First-principles data

[hybrid DFT (HSE06)] orthorhombic MgZn2S3 [Imm2, orthorhombic], Mg vacancy (VMg) (remark: further charges may be stable): (0/+2) CTL above the VBM = 0.85 eV, (0/+2) CTL below the CBM = 2.84 eV, (-2/0) CTL above the VBM = 1.29 eV, (-2/0) CTL below the CBM = 2.40 eV
[r²SCAN with HSE06 band edges] DyBi2O4I [P4/mmm], Dy vacancy (remark: 4f levels left out): (-3/-2) CTL above the VBM = 0.50 eV, (-3/-2) CTL below the CBM = 1.67 eV
[r²SCAN with HSE06 band edges] Ba3SrO4 [Cmmm], Ba on Sr's site: (0/+1) CTL above the VBM = 0.19 eV, (0/+1) CTL below the CBM = 3.21 eV
[r²SCAN with HSE06 band edges] orthorhombic Sr2ZnO3 [Pnma, orthorhombic], Pr incorporated on the Sr sublattice (PrSr), 4c site (0.09, 0.25, 0.22) (remark: 4f levels left out): (0/+1) CTL above the VBM = 4.27 eV, (0/+1) CTL below the CBM = 0.03 eV
[r²SCAN+rVV10 with HSE06 band edges] orthorhombic InAsSe3 [Cmc21, orthorhombic], F incorporated on the Se sublattice (FSe), site 4a: 0 0.42 0.32 (remark: further charges may be stable): (0/+1) CTL above the VBM = 1.22 eV, (0/+1) CTL below the CBM = 0.00 eV
[r²SCAN with HSE06 band edges] tetragonal BeZnSi2As4 [I-4, tetragonal], Si vacancy (VSi), Wyckoff site 2b, x = 0, y = 0, z = 0.5 (remark: further charges may be stable): (+1/+2) CTL above the VBM = 0.10 eV, (+1/+2) CTL below the CBM = 1.66 eV, (0/+1) CTL above the VBM = 0.30 eV, (0/+1) CTL below the CBM = 1.46 eV, (-2/0) CTL above the VBM = 1.29 eV, (-2/0) CTL below the CBM = 0.47 eV
[hybrid DFT (HSE06)] orthorhombic BaCu6Ge2S8 [Pbcm, orthorhombic], Cu-on-Ba antisite (CuBa): (-3/-1) CTL above the VBM = 1.95 eV, (-3/-1) CTL below the CBM = 0.14 eV
[r²SCAN with HSE06 band edges] rhombohedral In6TeO12 [R-3, rhombohedral], Te vacancy (VTe) (remark: further charges may be stable): (+3/+4) CTL above the VBM = 1.04 eV, (+3/+4) CTL below the CBM = 1.83 eV, (-1/+3) CTL above the VBM = 1.85 eV, (-1/+3) CTL below the CBM = 1.02 eV, (-2/-1) CTL above the VBM = 2.54 eV, (-2/-1) CTL below the CBM = 0.33 eV
[hybrid DFT (HSE06)] alpha-AgGaO2 [R-3m], interstitial H: (0/+1) CTL above the VBM = 1.98 eV, (0/+1) CTL below the CBM = 0.04 eV
[r²SCAN with HSE06 band edges] monoclinic NaErO2 [C2/c, monoclinic], Er vacancy (VEr), Wyckoff position 4e at (0, 0.31, 0.25) (remark: further charges may be stable; 4f levels left out): (+1/+2) CTL above the VBM = 0.33 eV, (+1/+2) CTL below the CBM = 5.54 eV, (-3/-2) CTL above the VBM = 2.21 eV, (-3/-2) CTL below the CBM = 3.66 eV
[r²SCAN+rVV10 with HSE06 band edges] rhombohedral K3Ag3As2 [R-3m, rhombohedral], Ba incorporated on the K sublattice (BaK), 6c site (0, 0, 0.41): (0/+1) CTL above the VBM = 1.61 eV, (0/+1) CTL below the CBM = 0.03 eV
[r²SCAN with HSE06 band edges] trigonal ScTiSbO6 [P-31c, trigonal], F incorporated on the O sublattice (FO): (0/+1) CTL above the VBM = 3.62 eV, (0/+1) CTL below the CBM = 0.81 eV, (-1/0) CTL above the VBM = 3.80 eV, (-1/0) CTL below the CBM = 0.63 eV
[hybrid DFT (HSE06)] ScSbSe3 [R3m], Sb on Se's site, site 3a at 0 0 0.82: (-1/0) CTL above the VBM = 0.01 eV, (-1/0) CTL below the CBM = 1.23 eV
[hybrid DFT (HSE06)] alpha-quartz SiO2 [P3221, trigonal], interstitial Cu (Cu_i) (remark: the host may rearrange around Cu_i(-1)): (-1/+1) CTL above the VBM = 5.85 eV, (-1/+1) CTL below the CBM = 1.93 eV
[DFT (r2SCAN)] monoclinic ZrO2 [P21/c, monoclinic], vacancy–Sr defect pair (VO–SrZr) (remark: the host may rearrange around Sr_Zr–v_O(+2)): (0/+2) CTL above the VBM = 0.11 eV
[hybrid DFT (HSE06)] orthorhombic LiCa7Ge3H3 [Pnma, orthorhombic], native Ge interstitial (Ge_i): (+1/+2) CTL above the VBM = 0.09 eV, (+1/+2) CTL below the CBM = 1.15 eV
[r²SCAN+rVV10 with HSE06 band edges] cubic Ca2AuSb [Fm-3m, cubic], Sb vacancy (VSb): (0/+1) CTL above the VBM = 0.07 eV, (0/+1) CTL below the CBM = 0.29 eV
[r²SCAN+rVV10 with HSE06 band edges] Ag2CdSiSe3S [Cm], Co on Cd's site (remark: further charges may be stable): (-1/0) CTL above the VBM = 1.13 eV, (-1/0) CTL below the CBM = 0.39 eV
[r²SCAN+rVV10 with HSE06 band edges] Cd3BeTe4 [P-43m], Cd on Te's site: (-2/-1) CTL above the VBM = 1.97 eV, (-2/-1) CTL below the CBM = 0.13 eV
[r²SCAN+rVV10 with HSE06 band edges] 3R-WSe2, F incorporated on the Se sublattice (FSe), site 3a: 0 0 0.25: (0/+1) CTL above the VBM = 0.84 eV, (0/+1) CTL below the CBM = 0.70 eV, (-1/0) CTL above the VBM = 1.26 eV, (-1/0) CTL below the CBM = 0.29 eV
[PBE0] AlN, vacancy–Zn defect pair (VN–ZnAl): (+1/+2) CTL above the VBM = 1.76 eV, (0/+1) CTL above the VBM = 1.83 eV, (-1/0) CTL above the VBM = 5.26 eV, (-2/-1) CTL above the VBM = 5.83 eV
[r²SCAN with HSE06 band edges] 2H-AgCoO2 [P63/mmc, hexagonal], Ni incorporated on the Co sublattice (NiCo): (0/+1) CTL above the VBM = 1.34 eV, (0/+1) CTL below the CBM = 1.43 eV, (-1/0) CTL above the VBM = 1.77 eV, (-1/0) CTL below the CBM = 0.99 eV
[hybrid DFT (HSE06)] tetragonal InAlP2 [I-42d, tetragonal], native Al interstitial (Al_i) (remark: further charges may be stable): (+2/+3) CTL above the VBM = 1.06 eV, (+2/+3) CTL below the CBM = 1.30 eV, (+1/+2) CTL above the VBM = 1.48 eV, (+1/+2) CTL below the CBM = 0.87 eV, (0/+1) CTL above the VBM = 2.31 eV, (0/+1) CTL below the CBM = 0.04 eV
[r²SCAN+rVV10 with HSE06 band edges] CdZn2Te3 [Cc], Te on Cd's site: (+1/+2) CTL above the VBM = 0.11 eV, (+1/+2) CTL below the CBM = 1.90 eV, (0/+1) CTL above the VBM = 0.54 eV, (0/+1) CTL below the CBM = 1.47 eV, (-1/0) CTL above the VBM = 1.35 eV, (-1/0) CTL below the CBM = 0.66 eV
[hybrid DFT (HSE06)] tetragonal NbO(AsO4) [P4/n, tetragonal], As-on-Nb antisite (AsNb) (remark: further charges may be stable): (+1/+2) CTL above the VBM = 1.23 eV, (+1/+2) CTL below the CBM = 3.61 eV, (0/+1) CTL above the VBM = 1.96 eV, (0/+1) CTL below the CBM = 2.87 eV, (-2/0) CTL above the VBM = 3.52 eV, (-2/0) CTL below the CBM = 1.32 eV
[r²SCAN+rVV10 with HSE06 band edges] α-GaGeTe, I incorporated on the Te sublattice (ITe): (-1/+1) CTL above the VBM = 0.73 eV, (-1/+1) CTL below the CBM = 0.16 eV
[hybrid DFT (HSE06)] CdZnTe2 [Cm], Te on Zn's site, site 2a at 0.75 0 0.42: (-2/-1) CTL above the VBM = 1.22 eV, (-2/-1) CTL below the CBM = 0.62 eV
[r²SCAN+rVV10 with HSE06 band edges] monoclinic BaSb2Se4 [P21/c, monoclinic], Ba vacancy (VBa), Wyckoff position 4e at (0.16, 0.19, 0.11): (0/+2) CTL above the VBM = 0.05 eV, (0/+2) CTL below the CBM = 1.59 eV, (-2/0) CTL above the VBM = 0.39 eV, (-2/0) CTL below the CBM = 1.25 eV
[r²SCAN with HSE06 band edges] rhombohedral NaLuS2 [R-3m, rhombohedral], F incorporated on the S sublattice (FS) (remark: further charges may be stable): (0/+1) CTL above the VBM = 3.23 eV, (0/+1) CTL below the CBM = 0.05 eV
[DD-RSH-CAM] trigonal Sr3Ga3SbSi2O14 [P321, trigonal], Ge incorporated on the Sb sublattice (GeSb) (remark: further charges may be stable): (-1/0) CTL above the VBM = 2.85 eV, (-1/0) CTL below the CBM = 4.74 eV
[hybrid DFT (HSE06)] CaMgGe [Pnma], La on Ca's site (remark: further charges may be stable): (0/+1) CTL above the VBM = 0.28 eV, (0/+1) CTL below the CBM = 0.01 eV
[DD-RSH-CAM] tetragonal AgCuAl2Te4 [I-42m, tetragonal], N incorporated on the Te sublattice (NTe): (-1/0) CTL above the VBM = 0.07 eV, (-1/0) CTL below the CBM = 1.73 eV